Relaxed structures from a DFT study of interstitial H near the interface of HfSiO4 on Si(001)

They can include metastable forms and reference structures, such as a clean host or a free molecule. Learned potentials proposed many of the starting structures, and made any amorphous part.

A periodic cell (H5Hf19O88Si123, charge -1), relaxed in r2SCAN:
235
Lattice="10.8885 0 0 0 10.8885 0 -1.2979 0.0441 32.6726" pbc="T T T"
O 1.212 3.942 0.078
O 3.601 6.822 0.072
O 9.257 1.437 0.155
Si 4.835 5.776 0.425
Si 5.629 10.252 0.441
Si 0.258 5.232 0.454
Si 8.114 2.509 0.636
Si 7.441 8.664 0.625
Si 10.36 0.35 0.692
Si 2.556 7.931 0.721
Si 2.293 2.893 0.754
Si 9.334 4.195 1.732
Si 6.484 1.25 1.763
Si 6.457 6.884 1.787
Si 3.853 4.166 1.906
Si 3.845 9.54 1.851
Si 9.194 9.581 1.888
Si 1.05 1.421 2.045
Si 1.109 6.737 2.06
Si 7.894 5.505 3.087
Si 2.475 0.009 3.232
Si 5.199 2.701 3.152
Si 10.566 8.186 3.224
Si 7.859 0.042 3.28
Si 10.587 2.859 3.287
Si 5.13 8.164 3.276
Si 2.511 5.444 3.386
Si 6.567 4.107 4.5
Si 3.81 1.403 4.577
Si 9.226 1.444 4.601
Si 9.194 6.836 4.567
Si 1.084 9.543 4.572
Si 6.501 9.55 4.618
Si 1.083 4.119 4.684
Si 3.825 6.847 4.697
Si 10.615 0.054 5.918
Si 5.22 5.452 5.945
Si 5.149 0.044 5.96
Si 2.446 2.73 5.983
Si 7.882 2.791 5.956
Si 10.579 5.508 5.96
Si 2.427 8.217 5.989
Si 7.865 8.191 5.964
Si 1.073 1.381 7.339
Si 6.517 1.417 7.302
Si 3.82 4.119 7.301
Si 9.241 4.139 7.337
Si 6.531 6.827 7.349
Si 1.053 6.859 7.322
Si 3.79 9.585 7.345
Si 9.247 9.579 7.281
Si 7.882 0.045 8.645
Si 2.44 5.491 8.644
Si 2.432 0.043 8.717
Si -0.284 2.767 8.69
Si 5.171 2.775 8.668
Si 7.894 5.487 8.72
Si -0.296 8.229 8.665
Si 5.153 8.207 8.695
Si 3.82 1.432 10.033
Si 9.21 1.404 10.032
Si 1.102 4.141 10.032
Si 3.767 6.845 10.044
Si 9.253 6.88 10.05
Si 6.538 9.582 10.04
Si 6.507 4.126 10.062
Si 1.056 9.556 10.053
Si -0.32 0.035 11.376
Si 5.178 0.078 11.388
Si 7.846 2.745 11.421
Si 2.493 2.81 11.394
Si -0.256 5.52 11.383
Si 5.14 5.5 11.407
Si 2.408 8.196 11.425
Si 7.884 8.22 11.423
Si 1.094 1.411 12.634
Si 9.234 4.16 12.68
Si 3.81 9.595 12.705
Si 6.479 1.413 12.847
Si 3.833 4.156 12.835
Si 1.07 6.837 12.835
Si 6.488 6.864 12.766
Si 9.231 9.588 12.799
Si -0.237 2.792 13.933
Si 2.429 0.072 14.01
Si 7.843 5.45 14.071
Si 5.145 8.285 14.113
Si 7.844 0.027 14.182
Si 2.482 5.514 14.213
Si -0.329 8.201 14.174
Si 5.157 2.802 14.272
Si 9.3 1.488 15.293
Si 1.054 4.077 15.413
Si 1.143 9.591 15.412
Si 3.653 1.42 15.507
Si 9.068 6.88 15.462
Si 6.598 4.147 15.634
Si 3.883 6.908 15.556
Si 6.496 9.556 15.614
Si -0.153 0.221 16.604
Si -0.497 5.345 16.58
Si 8.359 3.005 16.817
Si 5.659 5.973 16.795
Si 2.733 8.545 16.829
Si 4.886 10.818 16.806
Si 1.994 2.474 16.89
Si 7.327 7.717 16.91
O 9.403 4.211 17.24
O 0.876 1.303 17.365
O 3.855 9.657 17.492
O 0.351 6.216 17.649
H 9.949 10.365 17.614
O 5.353 0.83 18.1
O 8.218 2.061 18.106
H 5.135 5.589 18.121
O 2.082 8.227 18.294
O 2.373 2.985 18.374
O 7.677 8.1 18.434
H 7.358 5.827 19.202
Hf 0.583 7.15 19.333
O 3.139 0.626 19.606
Si 4.774 0.984 19.599
O -0.327 0.411 19.847
O 9.93 8.512 19.759
Hf 3.19 9.401 19.928
Hf 8.833 1.7 19.967
Hf 1.511 2.073 19.98
O 9.853 5.854 19.989
O -0.125 3.221 20.125
O 4.165 7.721 20.078
O 5.078 2.424 20.239
O 4.327 5.026 20.246
Hf 8.158 7.182 20.188
O 7.484 0.381 20.292
O 1.962 6.243 20.335
O 1.266 9.191 20.375
O 8.33 3.59 20.501
Si -0.252 9.793 20.507
O 5.18 10.511 20.454
Si 9.718 4.366 20.707
Si 3.534 6.36 20.733
Si 4.234 3.605 21.009
O 2.693 3.146 21.089
O 7.55 8.934 21.218
Si 6.612 10.31 21.404
O 6.992 6.226 21.738
O 1.373 0.934 21.898
O 9.304 1.627 22.131
O 3.162 9.748 22.07
O -0.651 9.873 22.073
O 10 4.694 22.278
O 3.647 6.566 22.314
O 9.274 7.301 22.329
O 4.885 3.872 22.5
O 6.902 0.486 22.648
O 5.709 9.202 22.594
Si 2.656 0.281 22.726
O 3.831 1.333 22.931
Si 7.974 1.608 23.132
Hf 7.351 7.962 23.106
Si 9.664 5.991 23.204
Hf -0.207 0.367 23.307
Hf 6.543 5.048 23.327
O 7.213 3.007 23.408
Hf 4.154 8.16 23.357
O 5.744 6.95 23.948
O 2.082 7.97 24.029
O 8.279 5.778 24.06
O 1.835 10.882 24.11
Hf 4.654 2.637 24.18
O 0.053 6.152 24.171
O 8.871 0.939 24.362
O 7.869 9.052 24.639
Si 1.344 6.786 24.877
O 5.662 1.205 25.042
O -0.239 9.986 24.959
O 5.625 4.362 25.201
O 2.457 5.642 25.215
O 3.958 9.201 25.201
O 3.076 3.091 25.311
Hf 1.724 9.405 25.707
Hf 8.839 10.248 25.772
Si 2.563 4.352 26.187
O 0.962 7.644 26.202
Si 5.908 1.041 26.603
Si 4.517 9.239 26.722
O 7.444 0.605 26.927
O -1.057 1.154 26.948
O 1.099 4.227 26.913
O 5.655 8.143 27.088
O 5.047 10.696 27.15
Hf 5.726 4.385 27.206
O 1.222 10.61 27.215
O 5.667 2.452 27.318
O 8.986 9.127 27.409
O 3.602 4.576 27.452
O 3.161 9.049 27.57
O 7.642 4.701 27.737
Si 0.212 0.75 27.806
O 1.13 1.988 28.402
Si 5.807 7.622 28.64
Hf 8.415 1.064 28.663
O 5.198 6.114 28.658
Hf 0.617 4.075 28.756
O 9.588 3.194 28.878
Si 8.48 8.861 28.906
Si 8.663 4.583 28.981
O 7.391 7.649 29.019
O 3.525 0.817 29.087
O -0.906 5.597 29.056
O -0.583 0.267 29.174
O 7.853 10.239 29.472
Si 2.298 1.673 29.593
O 5.26 3.772 29.56
O 1.635 5.7 29.628
O 4.919 8.531 29.622
Hf 3.694 5.015 29.689
Hf 3.357 9.741 29.657
O 7.203 2.049 29.797
O -1.078 8.484 29.826
O 2.407 3.288 29.895
O 1.616 8.756 29.939
O 7.742 4.532 30.329
Si 6.57 3.377 30.428
Hf 0.193 7 30.386
O 1.554 0.672 30.639
Hf 0.192 10.088 30.742
O 3.979 5.378 31.586
O 3.849 10.252 31.567
O -0.939 6.095 31.72
H 6.574 8.306 31.93
O 6.13 3.188 31.966
O -1.047 10.782 32.049
O 0.401 8.419 32.065
H 1.706 2.236 32.34

A periodic cell (H5Hf19O88Si123, charge -1), relaxed in r2SCAN:
235
Lattice="10.8885 0 0 0 10.8885 0 -1.2979 0.0441 32.6726" pbc="T T T"
O 9.253 1.431 0.132
O 1.211 3.939 0.057
O 3.596 6.817 0.06
Si 0.257 5.227 0.447
Si 4.832 5.776 0.424
Si 5.633 10.246 0.433
Si 8.113 2.503 0.626
Si 7.438 8.651 0.613
Si 10.358 0.348 0.68
Si 2.286 2.887 0.741
Si 2.556 7.928 0.715
Si 9.335 4.184 1.726
Si 6.486 1.24 1.754
Si 6.456 6.875 1.784
Si 3.848 9.532 1.843
Si 3.852 4.154 1.894
Si 9.196 9.569 1.871
Si 1.048 1.414 2.037
Si 1.11 6.729 2.051
Si 5.196 2.687 3.142
Si 7.893 5.49 3.082
Si 10.563 8.174 3.214
Si 2.472 10.886 3.223
Si 7.86 0.025 3.269
Si 10.585 2.846 3.283
Si 5.129 8.152 3.272
Si 2.511 5.43 3.376
Si 6.567 4.086 4.492
Si 3.811 1.387 4.57
Si 9.227 1.423 4.593
Si 9.195 6.819 4.559
Si 1.085 9.525 4.563
Si 6.504 9.534 4.613
Si 1.085 4.104 4.678
Si 3.826 6.828 4.69
Si 10.616 0.032 5.912
Si 7.88 2.766 5.948
Si 5.22 5.428 5.938
Si 5.149 0.025 5.955
Si 2.447 2.711 5.977
Si 10.579 5.49 5.955
Si 2.426 8.196 5.982
Si 7.866 8.169 5.959
Si 1.076 1.356 7.332
Si 6.518 1.393 7.3
Si 3.824 4.094 7.298
Si 9.244 4.111 7.325
Si 1.055 6.837 7.319
Si 6.534 6.798 7.341
Si 3.791 9.559 7.338
Si 9.252 9.552 7.278
Si 7.885 0.017 8.64
Si 2.443 5.464 8.64
Si 2.431 0.014 8.713
Si -0.281 2.741 8.682
Si 5.17 2.746 8.67
Si 7.893 5.449 8.71
Si -0.294 8.202 8.667
Si 5.154 8.175 8.685
Si 3.818 1.398 10.034
Si 9.215 1.377 10.024
Si 1.11 4.107 10.027
Si 3.772 6.816 10.039
Si 9.257 6.833 10.038
Si 6.544 9.544 10.029
Si 6.508 4.094 10.065
Si 1.059 9.531 10.058
Si -0.319 0.017 11.378
Si 5.182 0.033 11.378
Si 7.851 2.708 11.42
Si 2.494 2.774 11.401
Si -0.25 5.479 11.377
Si 5.135 5.466 11.408
Si 2.415 8.163 11.424
Si 7.885 8.166 11.405
Si 1.084 1.395 12.656
Si 9.253 4.109 12.679
Si 3.822 9.556 12.711
Si 6.486 1.355 12.837
Si 3.832 4.122 12.844
Si 1.088 6.789 12.826
Si 6.491 6.822 12.769
Si 9.238 9.528 12.766
Si 2.444 0.049 14.003
Si -0.221 2.786 13.983
Si 7.871 5.417 14.055
Si -0.312 8.163 14.144
Si 5.148 8.235 14.135
Si 2.44 5.436 14.233
Si 7.828 10.808 14.153
Si 5.173 2.753 14.255
Si 9.3 1.356 15.221
Si 9.098 6.85 15.434
Si 1.165 9.549 15.392
Si 3.633 1.423 15.506
Si 0.914 4.178 15.509
Si 3.859 6.846 15.55
Si 6.652 4.074 15.598
Si 6.482 9.51 15.663
Si -0.123 0.18 16.582
Si 5.659 5.888 16.718
Si 1.94 2.516 16.842
Si 8.367 2.802 16.762
Si 2.746 8.51 16.82
Si 4.867 10.82 16.803
Si 10.088 5.355 16.887
Si 7.312 7.606 16.883
O 9.639 3.758 17.149
O 0.878 1.288 17.337
O 3.844 9.65 17.523
H 9.999 10.324 17.612
O 0.393 6.132 17.744
H 8.904 5.764 17.799
O 5.341 0.828 18.101
O 8.102 1.931 18.092
H 5.275 5.537 18.108
O 2.345 2.992 18.348
O 2.098 8.209 18.302
O 7.54 7.725 18.518
Hf 0.595 7.155 19.337
O 3.147 0.655 19.625
Si 4.779 1.01 19.598
O -0.322 0.475 19.823
O 9.916 8.575 19.766
Hf 8.826 1.738 19.923
Hf 1.508 2.115 19.943
Hf 3.194 9.423 19.85
O 9.833 5.919 20.087
O 4.163 7.753 20.131
O 5.094 2.456 20.223
O -0.119 3.279 20.172
O 7.522 0.395 20.321
O 4.344 5.061 20.252
Hf 8.235 7.327 20.319
O 1.276 9.263 20.334
O 8.318 3.657 20.418
O 1.96 6.26 20.368
Si -0.231 9.864 20.488
O 5.206 10.551 20.466
Si 9.704 4.399 20.742
Si 3.529 6.38 20.755
Si 4.238 3.626 20.993
O 2.7 3.174 21.071
O 7.606 8.999 21.28
Si 6.62 10.374 21.44
O 7.045 6.244 21.648
O 1.376 0.967 21.886
O 9.323 1.681 22.104
O 3.17 9.772 22.052
O -0.633 9.925 22.053
O 9.913 4.715 22.33
O 3.645 6.559 22.341
O 9.289 7.378 22.371
O 4.895 3.889 22.489
O 5.739 9.257 22.603
Si 2.659 0.305 22.701
O 6.902 0.581 22.66
O 3.828 1.362 22.919
Si 8.008 1.686 23.114
Si 9.642 6.043 23.232
Hf 7.353 8.014 23.188
Hf -0.191 0.419 23.289
Hf 6.537 5.072 23.3
Hf 4.127 8.212 23.305
O 7.309 3.121 23.366
O 5.739 6.982 23.9
O 2.069 8 24.008
O 8.23 5.912 24.067
O 1.847 10.91 24.094
Hf 4.589 2.686 24.179
O 0.036 6.178 24.189
O 8.894 1.014 24.349
O 7.831 9.152 24.667
Si 1.337 6.825 24.873
O -0.238 10.036 24.942
O 5.68 1.307 25.016
O 5.619 4.397 25.167
O 2.44 5.677 25.214
O 3.965 9.215 25.161
O 3.024 3.124 25.315
Hf 1.733 9.445 25.697
Hf 8.86 10.338 25.779
Si 2.535 4.394 26.195
O 0.959 7.691 26.192
Si 5.909 1.102 26.578
Si 4.527 9.27 26.683
O 7.447 0.69 26.921
O -1.05 1.191 26.949
O 1.076 4.272 26.926
O 5.655 8.167 27.056
O 5.064 10.73 27.08
Hf 5.716 4.426 27.191
O 1.214 10.637 27.206
O 5.622 2.498 27.305
O 3.592 4.614 27.441
O 8.989 9.193 27.399
O 3.167 9.1 27.529
O 7.635 4.713 27.726
Si 0.216 0.779 27.81
O 1.139 2.017 28.394
O 5.2 6.144 28.637
Si 5.809 7.652 28.611
Hf 8.416 1.099 28.672
Hf 0.608 4.097 28.771
O 9.577 3.21 28.885
Si 8.482 8.898 28.894
Si 8.653 4.601 28.977
O -0.917 5.614 29.048
O 7.395 7.683 28.983
O 3.544 0.846 29.059
O -0.58 0.299 29.176
O 5.254 3.806 29.55
O 7.848 10.269 29.468
Si 2.317 1.698 29.575
O 1.626 5.719 29.631
O 4.919 8.565 29.586
Hf 3.357 9.773 29.649
Hf 3.691 5.046 29.687
O 7.184 2.078 29.781
O -1.078 8.509 29.811
O 2.415 3.311 29.889
O 1.623 8.775 29.92
O 7.729 4.557 30.321
Si 6.557 3.403 30.425
Hf 0.184 7.017 30.389
O 1.58 0.675 30.608
Hf 0.203 10.102 30.733
O 3.983 5.393 31.578
O 3.855 10.26 31.554
O -0.942 6.098 31.712
H 6.564 8.29 31.916
O 6.125 3.196 31.96
O -1.037 10.793 32.036
O 0.406 8.426 32.051
H 1.694 2.228 32.323

A periodic cell (H5Hf19O88Si123, net moment 1 μB), relaxed in r2SCAN:
235
Lattice="10.8885 0 0 0 10.8885 0 -1.2979 0.0441 32.6726" pbc="T T T"
O 9.256 1.436 0.145
O 1.218 3.941 0.066
O 3.605 6.823 0.076
Si 4.837 5.778 0.436
Si 5.636 10.249 0.444
Si 0.262 5.227 0.457
Si 8.114 2.507 0.635
Si 7.444 8.656 0.621
Si 10.359 0.353 0.692
Si 2.293 2.888 0.748
Si 2.559 7.93 0.724
Si 9.34 4.187 1.735
Si 6.491 1.242 1.766
Si 6.465 6.878 1.793
Si 3.858 4.155 1.903
Si 3.853 9.534 1.854
Si 9.2 9.573 1.882
Si 1.055 1.417 2.045
Si 1.116 6.73 2.061
Si 7.902 5.496 3.091
Si 5.204 2.69 3.152
Si 10.571 8.177 3.222
Si 2.481 10.891 3.232
Si 7.867 0.029 3.28
Si 10.593 2.85 3.29
Si 5.138 8.155 3.28
Si 2.519 5.433 3.385
Si 6.577 4.091 4.499
Si 3.821 1.39 4.58
Si 9.238 1.428 4.602
Si 9.207 6.824 4.57
Si 1.094 9.528 4.57
Si 6.513 9.537 4.622
Si 1.095 4.105 4.686
Si 3.837 6.831 4.697
Si 10.627 0.035 5.918
Si 5.231 5.432 5.944
Si 5.161 0.029 5.963
Si 2.459 2.715 5.986
Si 7.892 2.773 5.955
Si 10.593 5.493 5.964
Si 2.438 8.201 5.987
Si 7.878 8.175 5.969
Si 1.089 1.357 7.337
Si 6.534 1.398 7.306
Si 3.838 4.098 7.306
Si 9.255 4.117 7.335
Si 1.073 6.839 7.326
Si 6.546 6.801 7.347
Si 3.804 9.562 7.344
Si 9.265 9.56 7.286
Si 7.9 0.027 8.65
Si 2.446 0.018 8.717
Si -0.27 2.741 8.684
Si 5.188 2.752 8.675
Si 2.465 5.472 8.65
Si 7.905 5.458 8.721
Si -0.279 8.205 8.667
Si 5.171 8.181 8.69
Si 3.839 1.4 10.034
Si 9.232 1.384 10.04
Si 1.119 4.112 10.019
Si 9.265 6.851 10.045
Si 6.557 9.551 10.033
Si 6.528 4.094 10.076
Si 3.804 6.819 10.054
Si 1.077 9.526 10.056
Si 5.2 0.035 11.385
Si 7.865 2.716 11.444
Si 2.51 2.783 11.383
Si -0.245 5.483 11.364
Si 5.177 5.474 11.431
Si 2.44 8.169 11.425
Si 7.902 8.192 11.421
Si -0.302 10.893 11.375
Si 1.119 1.378 12.623
Si 9.258 4.146 12.7
Si 3.84 9.562 12.72
Si 3.85 4.119 12.829
Si 1.087 6.795 12.798
Si 6.531 6.845 12.801
Si 9.246 9.554 12.796
Si 6.504 1.348 12.854
Si -0.229 2.738 13.919
Si 2.462 0.058 14.005
Si 7.896 5.45 14.119
Si -0.281 8.172 14.129
Si 5.161 8.241 14.147
Si 5.176 2.748 14.242
Si 2.468 5.463 14.189
Si 7.856 10.842 14.219
Si 9.319 1.437 15.292
Si 1.068 4.005 15.392
Si 1.163 9.574 15.379
Si 3.687 1.389 15.513
Si 3.834 6.864 15.543
Si 6.617 4.083 15.587
Si 9.229 6.981 15.667
Si 6.504 9.481 15.693
Si -0.12 0.189 16.603
Si -0.436 5.247 16.622
Si 5.547 5.822 16.737
Si 8.358 2.949 16.795
H 9.676 7.968 16.807
Si 2.721 8.527 16.817
Si 4.889 10.784 16.835
Si 2.024 2.441 16.889
Si 7.189 7.518 16.934
O 9.378 4.167 17.244
O 0.912 1.266 17.367
O 3.833 9.636 17.53
H 9.995 10.34 17.627
O 0.463 5.967 17.764
O 5.346 0.809 18.124
O 8.187 2.024 18.097
H 5.141 5.434 18.109
O 2.039 8.198 18.268
O 2.369 2.982 18.374
O 7.526 7.531 18.536
Hf 0.563 7.138 19.296
O 3.131 0.644 19.623
Si 4.763 1 19.617
O -0.342 0.45 19.836
O 9.891 8.551 19.77
Hf 3.169 9.419 19.898
Hf 8.814 1.717 19.958
Hf 1.493 2.098 19.978
O 9.766 5.885 19.995
O -0.141 3.261 20.142
O 4.125 7.732 20.092
O 5.065 2.451 20.234
O 7.483 0.386 20.308
O 4.29 5.049 20.258
O 1.25 9.233 20.332
O 8.294 3.632 20.445
O 1.907 6.285 20.377
Hf 8.213 7.294 20.378
Si -0.255 9.837 20.5
O 5.177 10.539 20.487
Si 9.683 4.388 20.713
Si 3.489 6.378 20.753
Si 4.212 3.62 21.015
O 2.673 3.166 21.1
O 7.581 8.993 21.288
Si 6.598 10.365 21.453
O 7.02 6.229 21.669
O 1.365 0.947 21.888
O 9.313 1.661 22.108
O 3.149 9.757 22.058
O -0.648 9.901 22.065
O 9.933 4.734 22.287
O 3.622 6.57 22.332
O 9.273 7.361 22.357
O 4.88 3.881 22.505
O 5.718 9.248 22.62
Si 2.645 0.294 22.716
O 6.893 0.575 22.662
O 3.816 1.35 22.923
Si 8.002 1.673 23.127
Si 9.642 6.032 23.224
Hf 7.33 8.007 23.212
Hf -0.203 0.391 23.311
Hf 6.53 5.043 23.336
Hf 4.116 8.196 23.338
O 7.319 3.114 23.374
O 5.723 6.971 23.921
O 2.064 7.992 24.024
O 8.233 5.895 24.062
O 1.832 10.899 24.104
Hf 4.558 2.677 24.202
O 0.03 6.176 24.182
O 8.89 0.998 24.355
O 7.822 9.146 24.676
Si 1.327 6.815 24.883
O 5.663 1.304 25.024
O -0.251 10.018 24.956
O 5.605 4.382 25.174
O 2.429 5.663 25.215
O 3.955 9.213 25.175
O 2.998 3.111 25.333
Hf 1.727 9.43 25.726
Hf 8.851 10.327 25.804
Si 2.517 4.388 26.211
O 0.948 7.675 26.203
Si 5.899 1.097 26.588
Si 4.517 9.267 26.7
O 7.437 0.684 26.927
O 1.059 4.277 26.938
O -1.062 1.18 26.955
O 5.645 8.163 27.069
O 5.053 10.727 27.091
Hf 5.703 4.421 27.215
O 1.196 10.63 27.219
O 5.612 2.493 27.313
O 3.579 4.61 27.45
O 8.976 9.177 27.411
O 3.151 9.097 27.535
O 7.622 4.714 27.737
Si 0.203 0.778 27.823
O 1.129 2.015 28.399
O 5.185 6.141 28.648
Si 5.796 7.649 28.626
Hf 8.402 1.099 28.685
Hf 0.596 4.095 28.785
O 9.565 3.208 28.892
Si 8.469 8.892 28.91
Si 8.643 4.602 28.988
O 7.381 7.678 29
O 3.537 0.845 29.063
O -0.926 5.613 29.06
O -0.593 0.303 29.189
O 7.836 10.267 29.474
Si 2.31 1.696 29.58
O 5.247 3.807 29.553
O 1.617 5.717 29.644
O 4.904 8.565 29.594
Hf 3.677 5.045 29.702
Hf 3.347 9.777 29.668
O 7.171 2.077 29.793
O -1.089 8.509 29.826
O 2.406 3.308 29.897
O 1.614 8.773 29.929
O 7.72 4.557 30.332
Si 6.547 3.404 30.436
Hf 0.177 7.018 30.398
O 1.576 0.668 30.61
Hf 0.195 10.1 30.742
O 3.983 5.389 31.591
O 3.852 10.264 31.567
O -0.946 6.099 31.725
H 6.573 8.295 31.926
O 6.118 3.198 31.972
O -1.039 10.794 32.049
O 0.407 8.426 32.063
H 1.702 2.228 32.331

A periodic cell (H5Hf19O88Si123, charge +1), relaxed in r2SCAN:
235
Lattice="10.8885 0 0 0 10.8885 0 -1.2979 0.0441 32.6726" pbc="T T T"
O 9.253 1.439 0.141
O 1.218 3.944 0.061
O 3.608 6.824 0.076
Si 4.839 5.78 0.441
Si 5.642 10.253 0.448
Si 0.264 5.229 0.455
Si 8.112 2.51 0.634
Si 7.447 8.656 0.617
Si 10.358 0.358 0.689
Si 2.294 2.89 0.741
Si 2.564 7.932 0.727
Si 9.342 4.188 1.73
Si 6.494 1.243 1.766
Si 6.468 6.881 1.79
Si 3.858 4.155 1.9
Si 3.858 9.536 1.853
Si 9.203 9.575 1.876
Si 1.055 1.421 2.04
Si 1.119 6.729 2.059
Si 5.205 2.691 3.145
Si 7.904 5.496 3.082
Si 2.481 0.004 3.223
Si 10.574 8.179 3.213
Si 7.871 0.029 3.275
Si 10.594 2.852 3.285
Si 5.141 8.156 3.277
Si 2.521 5.432 3.381
Si 6.578 4.091 4.489
Si 3.821 1.39 4.569
Si 9.241 1.428 4.595
Si 9.207 6.823 4.556
Si 1.096 9.529 4.56
Si 6.516 9.537 4.616
Si 1.095 4.106 4.68
Si 3.839 6.831 4.691
Si 10.63 0.035 5.907
Si 7.892 2.773 5.944
Si 5.234 5.431 5.934
Si 10.591 5.495 5.95
Si 5.161 0.03 5.95
Si 2.46 2.713 5.974
Si 2.439 8.201 5.976
Si 7.882 8.171 5.956
Si 1.092 1.356 7.326
Si 6.532 1.398 7.291
Si 3.839 4.095 7.291
Si 9.256 4.119 7.32
Si 1.068 6.841 7.309
Si 6.55 6.8 7.335
Si 3.805 9.564 7.33
Si 9.268 9.556 7.27
Si 7.898 0.02 8.625
Si 2.457 5.469 8.623
Si 2.451 0.019 8.706
Si -0.269 2.743 8.665
Si 5.187 2.748 8.662
Si 7.908 5.456 8.709
Si -0.276 8.208 8.656
Si 5.175 8.182 8.67
Si 3.842 1.398 10.027
Si 9.233 1.374 10.005
Si 1.124 4.109 10.002
Si 3.796 6.816 10.015
Si 9.27 6.851 10.031
Si 1.082 9.529 10.046
Si 6.557 9.553 10.016
Si 6.528 4.091 10.058
Si -0.237 5.483 11.347
Si -0.296 0.02 11.356
Si 5.204 0.033 11.378
Si 7.865 2.69 11.407
Si 2.508 2.781 11.373
Si 5.151 5.471 11.39
Si 2.459 8.171 11.4
Si 7.902 8.193 11.4
Si 1.117 1.386 12.624
Si 9.271 4.103 12.643
Si 6.492 6.851 12.74
Si 3.845 9.561 12.716
Si 6.505 1.347 12.845
Si 3.849 4.118 12.815
Si 1.123 6.784 12.772
Si 9.243 9.573 12.765
Si -0.214 2.755 13.935
Si 2.461 0.055 13.998
Si 7.819 5.376 13.99
Si -0.222 8.227 14.064
Si 5.166 8.236 14.145
Si 5.167 2.743 14.235
Si 2.485 5.46 14.197
Si 7.884 10.866 14.21
Si 9.337 6.663 15.168
Si 9.337 1.451 15.306
Si 1.117 3.988 15.428
Si 1.184 9.573 15.398
Si 3.689 1.381 15.511
Si 6.628 4.063 15.575
Si 3.841 6.868 15.556
Si 6.497 9.53 15.672
H 8.485 7.401 16.317
Si -0.119 0.179 16.608
Si -0.414 5.248 16.592
Si 5.561 5.802 16.733
Si 8.379 2.965 16.809
Si 2.736 8.529 16.843
Si 4.89 10.801 16.843
Si 2.044 2.408 16.913
Si 7.021 7.633 17.087
O 9.359 4.233 17.236
O 0.925 1.24 17.366
O 3.863 9.63 17.519
H 9.993 10.311 17.621
O 0.278 6.23 17.667
O 5.356 0.811 18.134
O 8.222 2.051 18.114
H 5.183 5.408 18.112
O 2.049 8.227 18.291
O 2.374 2.966 18.391
O 7.463 7.612 18.625
Hf 0.566 7.183 19.335
O 3.144 0.637 19.634
Si 4.778 0.995 19.634
O -0.325 0.45 19.85
O 9.884 8.569 19.787
Hf 8.827 1.716 19.99
Hf 1.513 2.106 20.027
O 9.793 5.895 20.027
Hf 3.181 9.421 19.957
O 4.144 7.73 20.064
O 5.084 2.445 20.25
O -0.115 3.275 20.17
O 7.495 0.381 20.323
O 4.336 5.044 20.266
O 1.941 6.249 20.31
O 1.245 9.197 20.365
O 8.316 3.639 20.457
Hf 8.23 7.29 20.462
Si -0.251 9.844 20.529
O 5.19 10.534 20.503
Si 9.701 4.393 20.744
Si 3.512 6.372 20.732
Si 4.247 3.622 21.037
O 2.702 3.18 21.121
O 7.601 8.999 21.34
Si 6.609 10.366 21.483
O 7.033 6.229 21.7
O 1.382 0.946 21.902
O 9.325 1.661 22.118
O 3.152 9.758 22.075
O -0.639 9.907 22.09
O 9.935 4.739 22.319
O 3.612 6.59 22.309
O 9.284 7.365 22.39
O 4.903 3.88 22.528
O 5.718 9.248 22.643
Si 2.659 0.298 22.743
O 6.903 0.587 22.679
O 3.831 1.351 22.932
Si 8.02 1.676 23.146
Hf -0.189 0.389 23.347
Si 9.649 6.034 23.263
Hf 7.327 8.013 23.265
O 7.357 3.126 23.392
Hf 6.543 5.028 23.387
Hf 4.12 8.183 23.365
O 5.716 6.966 23.945
O 2.074 7.99 24.044
O 8.237 5.914 24.097
O 1.842 10.904 24.126
Hf 4.55 2.679 24.232
O 0.038 6.179 24.213
O 8.909 1.002 24.37
O 7.81 9.169 24.707
Si 1.34 6.815 24.909
O 5.668 1.31 25.037
O -0.243 10.015 24.973
O 5.609 4.376 25.188
O 2.443 5.661 25.226
O 3.966 9.221 25.186
O 2.988 3.107 25.354
Hf 1.746 9.429 25.759
Hf 8.864 10.336 25.836
Si 2.516 4.39 26.23
O 0.964 7.675 26.229
Si 5.908 1.101 26.602
Si 4.531 9.269 26.711
O 7.447 0.698 26.939
O 1.055 4.289 26.95
O -1.054 1.183 26.965
O 5.652 8.16 27.076
O 5.07 10.726 27.104
Hf 5.705 4.423 27.25
O 1.197 10.63 27.238
O 5.61 2.496 27.322
O 8.982 9.175 27.426
O 3.58 4.612 27.463
O 3.156 9.104 27.536
Si 0.209 0.787 27.838
O 7.625 4.717 27.752
O 1.138 2.024 28.405
Si 5.801 7.654 28.638
Hf 8.408 1.11 28.704
O 5.185 6.149 28.66
Hf 0.598 4.101 28.799
O 9.569 3.212 28.907
Si 8.472 8.897 28.927
Si 8.648 4.607 29.003
O 7.384 7.683 29.015
O 3.548 0.854 29.063
O -0.921 5.618 29.07
O -0.588 0.316 29.203
O 5.255 3.818 29.549
O 7.84 10.275 29.483
Si 2.321 1.703 29.584
O 4.907 8.577 29.596
Hf 3.675 5.053 29.715
O 1.622 5.723 29.653
Hf 3.351 9.79 29.679
O 7.17 2.084 29.804
O -1.084 8.518 29.838
O 2.413 3.314 29.908
O 1.62 8.777 29.935
O 7.724 4.563 30.346
Si 6.548 3.413 30.444
Hf 0.182 7.026 30.405
O 1.592 0.668 30.609
Hf 0.203 10.106 30.749
O 3.991 5.39 31.599
O 3.859 10.273 31.573
O -0.945 6.108 31.728
H 6.574 8.296 31.921
O 6.109 3.205 31.977
O -1.034 10.802 32.05
O 0.411 8.432 32.07
H 1.702 2.227 32.327
